{"formula": "amorphous indium gallium zinc oxide with an atomic ratio of In:Ga:Zn = 1:2:1", "case": "H atom (neighbours Ga at 1.65 Å (which has 3 O), In at 2.07 Å (5 O); nearest O at 2.84 and 2.84 Å) at interstitial H (charge -1; as H on metal; nearest metals Ga at 1.7 Å, In at 2.1 Å, Zn at 3.5 Å, Ga at 3.6 Å and Ga at 3.8 Å)", "xc": "HSE06 on r2SCAN geometries", "remark": "such values missed their lab check, which had only other elements; a learned potential made the glass; usually not the lowest form at this charge; includes a lasting rearrangement of the glass", "quadrupole coupling C_Q of ²H [MHz]": 0.084, "field-gradient asymmetry η": 0.02}
{"formula": "SiH3CH3* → SiH2CH3* + H* on Cl-precovered, Si-terminated tetragonal WSi2(112) (8.0 Cl/nm²)", "case": "cell cross-section 1.24 nm^2", "xc": "harmonic transition-state theory on optB88-vdW//rev-vdW-DF2", "remark": "the same calculation in rev-vdW-DF2 missed its lab check on clean surfaces' barriers; the surface itself rearranges; the layer rearranges into a lower form than its reference; the layer has a lower arrangement that the search missed; counts from the reactant's rearranged layer; the top may be too high, as its layer is in a higher form than the reactant's; may include a further rebuilding of the surface", "log10 of the forward rate constant in s⁻¹ (200 °C)": -8.8, "log10 of the forward rate constant in s⁻¹ (300 °C)": -5.3, "log10 of the forward rate constant in s⁻¹ (400 °C)": -2.9}
{"formula": "insertion channel of the gas-phase SiCl2 + RhH(CO)4 reaction leading to Rh(SiHCl2)(CO)4", "xc": "ωB97M-V//ωB97X-D3(BJ)", "remark": "this method missed its lab check on transition metals' reaction enthalpies", "reaction enthalpy at 298 K [kJ/mol]": -185.7, "Gibbs energy of reaction at 100 °C and 1 bar [kJ/mol]": -119.2, "Gibbs energy of reaction at 200 °C and 1 bar [kJ/mol]": -100.5, "Gibbs energy of reaction at 300 °C and 1 bar [kJ/mol]": -81.8, "Gibbs energy of reaction at 400 °C and 1 bar [kJ/mol]": -63.2}
{"formula": "2×1-reconstructed Si(100) with each dimer atom terminated by one H", "case": "reaction Si-H* + VCl4 → Si-VCl3* + HCl (ligand exchange on a hydrogen-ended surface), periodic surface cell, 1.18 nm²", "xc": "rev-vdW-DF2//r2SCAN+rVV10", "remark": "not checked against measurements", "adsorption energy before reaction (negative if bound) [eV]": -0.37, "reaction energy (from the separated reactants to the separated products) [eV]": 0.60, "reaction energy (from the separated reactants to the adsorbed products, before desorption) [eV]": 0.47, "desorption energy of the gaseous product [eV]": 0.13}
{"formula": "adsorbate-free Rh(111)", "case": "band of the C-H stretch of CH bonded to two C and Co (5 modes per cell) at the reacting site after the step CoCp(CO)2 → Co(C5H5)(CO)* + CO*, supercell cross-section 1.0 nm²", "xc": "PBEsol", "remark": "the product may have lower forms", "mean length of the stretching bonds [Å]": 1.091}
{"formula": "TiAlN2", "sg": "I4_1/amd", "case": "In diffusion via vacancies, alloy with ordered site occupancy, diffusing atom at a N lattice site, forming a pair with a missing N atom", "xc": "optB86b-vdW on r2SCAN geometries", "remark": "not checked against measurements; an upper bound; activation energies built on it missed their lab check", "migration barrier (along [010]) [eV]": 3.42, "upper bound on the migration barrier (in all three dimensions) [eV]": 3.42, "top of the highest hop in which the guest moves (above the lowest guest-vacancy pair) [eV]": 1.65}
{"formula": "In2O3 (Ia-3) with Ta on 1.56% of the In sites (4.8×10²⁰ cm⁻³)", "case": "periodic array of neutral dopants, site beside 6 O, at the undoped r2SCAN lattice, site symmetry 2, no spin-orbit coupling", "xc": "r2SCAN", "remark": "not checked against measurements; another form is close in energy, and other methods may prefer it", "dopant scattering potential for electrons (rms matrix element times cell volume, between states 0.54 Å⁻¹ apart and 0.99 eV from the band edge) [eV Å³]": 47}
{"formula": "Rh in place of one Si atom in the top plane of the Co/Si-terminated CoSi(100) surface", "xc": "r2SCAN+rVV10 on rescaled rev-vdW-DF2 geometries", "remark": "the same calculation in rev-vdW-DF2 missed its lab check on pure metals; the slab may have a lower magnetic state; the clean slab may be magnetic", "substitution energy (Rh taken from solid Rh, Si returned to solid Si) [eV]": 1.89}
{"formula": "α-SiO2 (cristobalite) (101) functionalized with 4.9 NH2 groups per nm²", "case": "etch step (*O)3Si(OH) + H2O(g) + H2O(g) → (*O)2Si(OH)2 + *OH + H2O(g) (H2O breaking the Si-O back bond, with a second H2O as the proton's relay), supercell cross-section 1.63 nm²", "xc": "HSE06-D3(BJ)//r2SCAN+rVV10", "remark": "the surface is metastable, as it has a lower form", "theoretical gap of the thin slab with its surface states (before the step) [eV]": 6.18, "highest occupied level of the slab (before the step, relative to vacuum) [eV]": -6.90, "lowest unoccupied level of the slab (before the step, relative to vacuum) [eV]": -0.72, "theoretical gap of the thin slab with its surface states (at the transition state) [eV]": 5.96, "theoretical gap of the thin slab with its surface states (after the step, with any gaseous product gone) [eV]": 6.02, "highest occupied level of the slab (after the step, with any gaseous product gone, relative to vacuum) [eV]": -6.68}
{"formula": "bare (110) face of InP", "case": "Ru atom (in O3Ru; bonded to 3 O, and to In of the surface) of reacted RuO4 (split into O3Ru (on In and P) and O (on In and P)), adsorbed at an areal density of 0.68/nm²", "xc": "r2SCAN ΔSCF on r2SCAN+rVV10 geometries", "remark": "not checked against measurements; other products may be lower; less sure, as electrons probably drifted into a level that the hole pulls down; less sure for a transition metal in a compound", "core-level Ru 3d5/2 binding-energy shift (relative to Ru bonded to 4 O in gaseous RuO4) [eV]": -9.51, "final-state (screening) part of the Ru 3d5/2 shift (relative to Ru bonded to 4 O in gaseous RuO4) [eV]": -3.24}
{"formula": "Ti-terminated C49 TiSi2(010) / 8 Cl atoms per nm² / Si2-terminated C49 TiSi2(010) junction", "case": "bottom layer named first, in-plane close-packed directions parallel", "xc": "LAK + Landauer transport", "remark": "the same calculation in r2SCAN missed its lab check on sharp joins of pure metals; an idealized interface; may not be converged", "specific resistance [fΩ m²]": 171, "mean electron reflection probability [%]": 97.3, "Landauer conductance per area [×10¹⁵ S/m²]": 0.005688}
{"formula": "(0001) face of hexagonal-phase La2O3 after hydroxylation, with OH at an areal density of 10.0 nm⁻²", "case": "N atom (in C6H17HfN2O; bonded to 2 C and Hf; accepting an H bond from O; one of 2 alike) of the adsorbed product of the step O-Hf(NEtMe)3* + H2O → O-Hf(NEtMe)2(OH)* + HNEtMe (earlier: Hf(NEtMe)4 binds at O-H and loses NEtMe as HNEtMe), adsorbed at an areal density of 0.83/nm²", "xc": "r2SCAN ΔSCF on r2SCAN+rVV10 geometries", "remark": "its lab check passed, but had no case like this; one of several forms of this termination; the surface is metastable, as it has a lower form; the product may have lower forms; a little less sure, as it converged slowly", "core-level N 1s binding energy (from the vacuum level of the adsorbate-free surface, calibrated to one measured line) [eV]": 400.95}
{"formula": "Al3O3N glass", "case": "reaction Al-O + HCl → Al-Cl + H-O of one molecule with one Al-O bond, at one 1.76 Å bond picked as typical, with the attacked Al bonded to 2 O and 2 N, and the leaving O to 3 Al at angles of 93° and 137° to the bond, before the molecule comes", "xc": "r2SCAN+rVV10", "remark": "a learned potential made the glass", "Bader charge of the attacked Al [e]": 2.43, "Bader charge of the leaving O [e]": -1.68}
{"formula": "GaAl3P4", "sg": "P-43m", "case": "Li-for-Ga substitution (LiGa), atomically ordered alloy", "xc": "HSE06", "distance from the Li atom to its nearest neighbour, P (charge -2) [Å]": 2.39, "displacement of the Li atom from the lattice site (charge -2) [Å]": 0.01}
{"formula": "clean (110) facet of RuAl", "case": "ordered monolayer of the carboxylic acid C11H5F17O2 (R-COOH → RCOO* + ½ H2, R = 1H,1H,2H,2H-perfluorodecyl)", "xc": "r2SCAN+rVV10 on rev-vdW-DF2 geometries", "remark": "not checked against measurements; r2SCAN+rVV10's magnetism here may be an artefact; a small difference, which magnifies errors", "reaction energy per added molecule (on going from 2.28 to 2.66 per nm², negative if favourable) [eV]": -3.1, "reaction energy per added molecule (on going from 2.66 to 3.19 per nm², negative if favourable) [eV]": -1.7}
{"formula": "Pd transport along the coincidence interface of Ir(111) with SiO2(0001) (α-quartz, O-terminated)", "case": "lattices matched 13:4 by surface cells, in-plane rotation 13.9°, SiO2 lattice strained to fit by -0.4% and -0.4%", "xc": "PBEsol", "remark": "the same calculation in r2SCAN missed its lab check; an idealized interface", "segregation energy from its most stable site in bulk Ir (negative if bound) [eV]": -0.88}
{"formula": "a bilayer of α-In2Se3-type In2S3 (fourfold side down) on α-In2Se3-type In2S3 (fourfold side up) in AcBbA BcCaB stacking", "case": "under a vertical pressure of 4 GPa, sites lettered from the bottom, anions in capitals", "xc": "HSE06 on r2SCAN+rVV10 geometries", "remark": "not checked against measurements; a layer's own planes slip at some shifts, so it may keep its form only by symmetry", "valence band maximum relative to the vacuum above (at 0.29 of the way from Γ to M) [eV]": -7.753, "share of the valence band maximum on layer 1 from the bottom [%]": 100, "share of the valence band maximum on layer 2 from the bottom [%]": 0.00, "conduction band minimum relative to the vacuum above (at Γ) [eV]": -5.893, "share of the conduction band minimum on layer 1 from the bottom [%]": 45, "share of the conduction band minimum on layer 2 from the bottom [%]": 55}
{"formula": "a-HfO2 with F coverage of 6.7 nm⁻²", "case": "O atom (bonded to H and C, and to Hf of the surface; donating an H bond to F) of intact adsorbed EtOH, adsorbed at an areal density of 0.84/nm²", "xc": "r2SCAN ΔSCF on r2SCAN+rVV10 geometries", "remark": "not checked against measurements; one small patch, and a learned potential made the glass; the surface is metastable, as it has a lower form; a bond of the surface opens", "core-level O 1s binding-energy shift (relative to O bonded to H and C in gaseous EtOH) [eV]": 0.48, "initial-state part of the O 1s shift (relative to O bonded to H and C in gaseous EtOH) [eV]": 2.20, "final-state (screening) part of the O 1s shift (relative to O bonded to H and C in gaseous EtOH) [eV]": -1.72}
{"formula": "β-Si3N4(0001) with 6.0 OH and 6.0 NH per nm², after adsorbing 1.3 HCl per nm²", "case": "1.50 nm² cell", "xc": "r2SCAN+rVV10", "remark": "a rebuilt layer, which a real surface needn't reach; from a provisional projection; the starting surface has a lower form", "mean ICOHP of the intact back bonds to N before the modification (surface Si bonded to 1 Cl of the added atoms) [eV]": -8.43, "mean ICOHP of the intact back bonds to N after the modification (surface Si bonded to 1 Cl of the added atoms) [eV]": -8.23}
{"formula": "N on O's site near the interface of Al2SiO5 on GaN(0001)", "case": "0.8 Å into the amorphous Al2SiO5 from interface 1, the Ga face, (0001), of GaN against Al2SiO5, at a site bonded to 2 Al + 1 Ga, Fermi level at the VBM of GaN, against N2 molecules and O2 molecules", "xc": "r2SCAN", "remark": "one site in one model; not converged with the cell's size; not checked against measurements", "formation energy (charge +2) [eV]": 3.67, "formation energy (charge +1) [eV]": 4.77}
{"formula": "CdTe", "sg": "F-43m", "case": "in biaxial tension in (110), equal strains in the plane, free along its normal", "xc": "r2SCAN", "volume change (at 0.8% biaxial strain) [%]": 0.9, "volume change (at 2% biaxial strain) [%]": 2.2, "volume change (at 4% biaxial strain) [%]": 4.7, "volume change (at 6% biaxial strain) [%]": 7.4, "volume change (at 8% biaxial strain) [%]": 10.3, "volume change (at 10% biaxial strain) [%]": 13.5}
{"formula": "gaseous RuH(CO)", "case": "name: carbonylhydridoruthenium", "xc": "binary-encounter-Bethe (BEB) theory on G0W0 levels//ωB97X-D3(BJ)", "remark": "not checked against measurements", "total electron-impact ionization cross section at 50 eV [Å²]": 10.4, "total electron-impact ionization cross section at 70 eV [Å²]": 11.0, "total electron-impact ionization cross section at 100 eV [Å²]": 10.7, "total electron-impact ionization cross section at 200 eV [Å²]": 8.72, "total electron-impact ionization cross section at 500 eV [Å²]": 5.26, "total electron-impact ionization cross section at 1000 eV [Å²]": 3.22}
{"formula": "N_O with added H near the a-SiO2/a-InGaZnO4 interface", "case": "distance from interface 1 into the amorphous InGaZnO4: 3.0 Å", "xc": "r2SCAN", "remark": "one site in one model; the passivant doesn't stay bonded at the defect; not checked against measurements", "binding energy (positive if bound) relative to a free H atom (charge 0 before and after) [eV]": 4.20, "binding energy (positive if bound) relative to a free H atom (Fermi level at the CBM of amorphous InGaZnO4) [eV]": 3.72}
{"formula": "gaseous SiF3(dmp)", "case": "name: (3-dimethylaminopropyl)trifluorosilane", "xc": "G0W0@ωB97X-D3(BJ)//ωB97X-D3(BJ)", "binding energy of occupied level 13 (counted from the highest, with levels of like energy grouped) [eV]": 15.4, "binding energy of occupied level 14 (counted from the highest, with levels of like energy grouped) [eV]": 15.8, "binding energy of occupied level 15 (counted from the highest, with levels of like energy grouped) [eV]": 16.0, "binding energy of occupied level 16 (counted from the highest, with levels of like energy grouped) [eV]": 16.2, "binding energy of occupied level 17 (counted from the highest, with levels of like energy grouped) [eV]": 16.6, "binding energy of occupied level 18 (counted from the highest, with levels of like energy grouped) [eV]": 16.9}
{"formula": "a Si dangling bond (backed by one Ge, one O and one Si) near the interface of HfO2/SiO2 on Si0.5Ge0.5(001) strained to Si", "case": "0.4 Å into the Si0.5Ge0.5 from interface 4, the lower (001) face of Si0.5Ge0.5 against SiO2, total charge 0, reaction: among the atoms of Si• + HF, a step that breaks Hf-F and forms Si-F", "xc": "HSE06", "remark": "one path at one site in one model; the reactants have a lower arrangement; the products have a lower arrangement; not checked against measurements", "reaction energy (final less initial state) [eV]": 0.81}
{"formula": "C2H5 adsorbed on Ru(0001) precovered with 4.9 I per nm²", "case": "1.02 nm² cell", "xc": "rev-vdW-DF2", "shortest bond from adsorbate C to surface Ru [Å]": 2.19, "longest C-H bond length within the adsorbate [Å]": 1.11, "C-C bond length within the adsorbate [Å]": 1.52}
{"formula": "a shorted capacitor of wurtzite Al0.67Sc0.33N (0001) on Pt(111) and under Pd(111)", "case": "8 cation planes thick, ordered alloy with zigzag chains of the rarer cation, fcc Pt and fcc Pd strained to fit the film, abrupt single-domain model", "xc": "TASK on r2SCAN+rVV10 geometries", "remark": "not checked against measurements", "difference between the polarities in the two interfaces' mean electron barrier (polarized up minus down) [eV]": -0.33}
{"formula": "wurtzite ZnO", "sg": "P6_3mc", "case": "N-Cu pair (NO–CuZn), charge +3, spin 1/2, about Cs symmetry, nucleus: Zn with 3 O at 1.91 Å, 3.16 Å from the atom with the most spin, mean of 2 alike", "xc": "HSE06", "remark": "may be spin-contaminated", "quadrupole coupling eQVzz/h of ⁶⁷Zn [MHz]": 53.2, "field-gradient asymmetry η": 0.03, "net spin on the atom (in its Voronoi cell) [electrons]": 0.012, "net s spin on the atom (in its PAW sphere) [electrons]": 0.001, "net p spin on the atom (in its PAW sphere) [electrons]": 0.004, "net d spin on the atom (in its PAW sphere) [electrons]": 0.004}
{"formula": "wurtzite AlN", "sg": "P63mc", "case": "Mg on Al's site next to interstitial H, charge -1, spin 1/2, about Cs symmetry, nucleus: N with 3 Al at 1.84 to 1.87 Å, 1 Mg at 2.04 Å and 1 H at 2.07 Å, 2.07 Å from the atom with the most spin, mean of 2 alike", "xc": "HSE06", "remark": "this charge is never the stable one", "net p spin on the atom (in its PAW sphere) [electrons]": 0.064}
{"formula": "parallel-plate capacitor of wurtzite-type Al0.67Sc0.33N(0001) with both Pt(111) plates grounded", "case": "8 cation planes thick, ordered alloy with zigzag chains of the rarer cation, fcc Pt strained to fit the film, abrupt single-domain model, with 1 N removed and 1 O added for each outermost cation at its top interface, at the top electrode", "xc": "spin-polarized r2SCAN+rVV10 on geometries relaxed without spin", "remark": "the same calculation in r2SCAN+rVV10 missed its lab check; a band edge is near the Fermi level in r2SCAN+rVV10, so carriers may spill into the film; includes any change in the interface's bonding", "change in the electron barrier on polarization switching (pointing away from the electrode minus toward it) [eV]": 1.89}
{"formula": "amorphous In-Ga oxide (In:Ga = 3:1)", "case": "O atom (bonded to 3 In and 1 Ga; 3.63 Å from the defect) at an O vacancy (charge 0; the missing O was bonded to 2 In and 2 Ga; nearest metals Ga at 1.5 Å, Ga at 1.7 Å, In at 2.5 Å, In at 2.7 Å and In at 3.6 Å)", "xc": "LAK on r2SCAN geometries", "remark": "such values missed their lab check; a learned potential made the glass", "quadrupole coupling C_Q of ¹⁷O [MHz]": -1.53}
{"formula": "cubic BN (F-43m) containing 2.7×10²¹ cm⁻³ substitutional Ge on B sites (3.12% site fraction)", "case": "non-SOC calculation, ordered array of neutral impurities, host at its undoped r2SCAN lattice constants", "xc": "LAK on r2SCAN geometries", "remark": "the same calculation in HSE06 missed its lab check", "optical effective mass (undoped host with as many electrons in rigid bands) [m_e]": 0.450, "unscreened plasma energy (undoped host with as many electrons in rigid bands) [eV]": 2.85}